Simulation summary

rev-vdW-DF2 gives AlH(CH3) adsorbed on Al-terminated RuAl(100) precovered with 1.9 tmm per nm² (1.07 nm² cell, tmm: trimethylenemethane) a shortest bond from adsorbate Al to surface Al of 2.56 Å, a shortest bond from adsorbate Al to surface Ru of 2.59 Å, a shortest bond from adsorbate H to surface Al of 1.75 Å, a Al-C bond length within the adsorbate of 1.98 Å, a C-H bond length within the adsorbate of 1.10 Å and a Al-H bond length within the adsorbate of 1.75 Å.
rev-vdW-DF2 gives AlH(CH3) on Al-precovered (17.1 nm⁻²), Al-terminated Al3Ti(110) (supercell area of 1.4 nm²) a shortest bond from adsorbate Al to surface Al of 2.77 Å, a shortest bond from adsorbate H to surface Al of 1.79 Å, a Al-C bond length within the adsorbate of 1.98 Å, a C-H bond length within the adsorbate of 1.10 Å and a Al-H bond length within the adsorbate of 1.74 Å.